a-InGaZnO (In:Ga:Zn = 1:4:1), 14 O atoms (those within 4 Å of the defect) at an O vacancy (charge 0; the missing O was bonded to 3 In and 1 Ga; nearest metals Ga at 1.6 Å, In at 1.8 Å, In at 2.6 Å, In at 2.7 Å and Ga at 3.2 Å); r²SCAN (remark: not checked against measurements; a learned potential made the glass); site-averaged initial-state O 1s CLBE shift relative to the same sites without the defect 0.10 eV